Computed values

According to r²SCAN, beta-VO(PO4) [Pnma] has a ρ of 3.23 g/cm3, an E_hull (compound itself excluded from the hull) of -72 meV/atom and an E_coh of 5.61 eV atom⁻¹.
At the r2SCAN+rVV10 level, orthorhombic Sn3Se5 [Pnma, No. 62] shows a ρ of 5.38 g/cm3, an E_hull (compound itself excluded from the hull) of 47 meV/atom and an E_coh of 3.39 eV atom⁻¹.
At the r²SCAN level, triclinic Sr2MgAlN3 [P1, No. 1] shows a ρ of 4.11 g/cm3, an E_hull (compound itself excluded from the hull) of 45 meV/atom and an E_coh of 4.37 eV atom⁻¹.
At the r2SCAN+rVV10 level, BiRh3S6 [Pc] shows a ρ of 6.33 g/cm3, an E_hull (compound itself excluded from the hull) of 40 meV/atom and an E_coh of 4.41 eV atom⁻¹.
At the r²SCAN level, tetragonal LaMnCoSi2 [P4/nmm, No. 129] shows a ρ of 5.92 g/cm3, an E_hull (compound itself excluded from the hull) of -6 meV/atom, an E_coh of 4.89 eV atom⁻¹ and an electronic density of states at the Fermi level N(E_F) of 0.52 per eV per atom.
At the r2SCAN+U level, orthorhombic InAl2TiO6 [Pnnm, No. 58] shows a ρ of 3.97 g/cm3 and an E_hull (compound itself excluded from the hull) of 136 meV/atom.
At the r²SCAN level, OsB [P-6m2] shows a ρ of 16.18 g/cm3, an E_coh of 7.42 eV atom⁻¹ and an electronic density of states at the Fermi level N(E_F) of 0.237 per eV per atom.
At the r2SCAN+rVV10 level, monoclinic Cr2SnSe5 [C2/m, No. 12] shows a ρ of 5.83 g/cm3, an E_hull (compound itself excluded from the hull) of 43 meV/atom, an E_coh of 3.70 eV atom⁻¹ and an electronic density of states at the Fermi level N(E_F) of 0.09 per eV per atom.
At the r²SCAN level, tetragonal YAlB4 [P4/mmm, No. 123] shows a ρ of 4.08 g/cm3, an E_hull (compound itself excluded from the hull) of 179 meV/atom, an E_coh of 5.78 eV atom⁻¹ and an electronic density of states at the Fermi level N(E_F) of 0.14 per eV per atom.
At the r2SCAN+U level, cubic Sr2NiRhO6 [Fm-3m, No. 225] shows a ρ of 5.98 g/cm3 and an E_hull (compound itself excluded from the hull) of 6 meV/atom.
According to r²SCAN, tetragonal TiNb2Fe4Sn [P4/mmm, No. 123] has a ρ of 8.06 g/cm3, an E_hull (compound itself excluded from the hull) of 130 meV/atom, an E_coh of 4.97 eV atom⁻¹ and an electronic density of states at the Fermi level N(E_F) of 0.46 per eV per atom.
When Ti2O3 (corundum, R-3c) is measured, the density is 4.49 g/cm³. At the HSE level, orthorhombic Ti2O3 [Immm, No. 71] shows a ρ of 4.30 g/cm3.
According to r2SCAN+rVV10, monoclinic Ta3Al3Bi4 [Cm, No. 8] has a ρ of 10.07 g/cm3, an E_hull (compound itself excluded from the hull) of 89 meV/atom and an electronic density of states at the Fermi level N(E_F) of 0.49 per eV per atom.
According to r²SCAN, orthorhombic Y2ZnRuO6 [P2_12_12_1, No. 19] has a ρ of 5.92 g/cm3, an E_hull (compound itself excluded from the hull) of 54 meV/atom and an E_coh of 5.90 eV atom⁻¹.
According to r²SCAN, triclinic FeGa2Sn [P-1, No. 2] has a ρ of 6.51 g/cm3, an E_hull (compound itself excluded from the hull) of 78 meV/atom, an E_coh of 3.40 eV atom⁻¹ and an electronic density of states at the Fermi level N(E_F) of 0.30 per eV per atom.
According to r²SCAN, AlRuO4 [Cmmm] has a ρ of 5.44 g/cm3, an E_coh of 5.51 eV atom⁻¹ and an electronic density of states at the Fermi level N(E_F) of 0.128 per eV per atom.
At the r²SCAN level, LiAl3B6O12(OH)4 [R3m] shows a ρ of 3.37 g/cm3, an E_hull (compound itself excluded from the hull) of 43 meV/atom and an E_coh of 5.91 eV atom⁻¹.
According to r2SCAN+U, orthorhombic NiTiMoO6 [Pbcn, No. 60] has a ρ of 5.23 g/cm3 and an E_hull (compound itself excluded from the hull) of 3 meV/atom.
According to r²SCAN, triclinic Mg4TaN4 [P-1, No. 2] has a ρ of 5.26 g/cm3, an E_hull (compound itself excluded from the hull) of 63 meV/atom, an E_coh of 4.85 eV atom⁻¹ and an electronic density of states at the Fermi level N(E_F) of 0.09 per eV per atom.
According to r²SCAN, trigonal NiSi9 [P-3, No. 147] has a ρ of 2.78 g/cm3, an E_hull (compound itself excluded from the hull) of 127 meV/atom, an E_coh of 4.64 eV atom⁻¹ and an electronic density of states at the Fermi level N(E_F) of 0.14 per eV per atom.
According to r²SCAN, orthorhombic Sr5GeAs2 [Pna2_1, No. 33] (no spin) has a ρ of 4.14 g/cm3, an E_coh of 3.38 eV atom⁻¹ and an electronic density of states at the Fermi level N(E_F) of 0.005 per eV per atom.
At the r2SCAN+U level, orthorhombic TlFeO(CO3) [Pbcm, No. 57] shows a ρ of 5.18 g/cm3 and an E_hull (compound itself excluded from the hull) of 61 meV/atom.
At the r²SCAN level, tetragonal NbPt3Si [P4/mbm, No. 127] shows a ρ of 14.88 g/cm3, an E_hull (compound itself excluded from the hull) of 342 meV/atom, an E_coh of 6.07 eV atom⁻¹ and an electronic density of states at the Fermi level N(E_F) of 0.51 per eV per atom.
At the r²SCAN level, RbTiCdAs2 [Imma] shows a ρ of 4.78 g/cm3, an E_hull (compound itself excluded from the hull) of 84 meV/atom, an E_coh of 3.11 eV atom⁻¹ and an electronic density of states at the Fermi level N(E_F) of 0.22 per eV per atom.